Calculated properties

bare Mo(110), surface Mo atom (bonded to H and 10 Mo, and to C and Ga of the adsorbate; 0.2 Å above the adsorbate-free surface's top heavy atom) beside reacted GaEt3 (split into C4H10Ga (on Mo) and C2H5 (on Mo)), coverage 0.89 per nm²
functional: RPBE ΔSCF on r²SCAN+rVV10 geometries
remark: its lab check passed, but had no case like this; other products may be lower
core-level Mo 3d5/2 binding energy (from the Fermi level, calibrated to one measured line): 227.95 eV
core-level Mo 3d5/2 binding-energy shift (relative to the substrate's own line): 0.05 eV